Simulation summary

With rSCAN, we obtain for MgPbSnTe3 (space group P3m1) (-1.5% uniaxial strain along [0001]) a computed bandgap of 0.3 eV. With DFT (r2SCAN), we obtain for ZrTiSi4 (space group P-1) ([100]–[010] shear strain: +3%) a computed bandgap of 0.0 eV.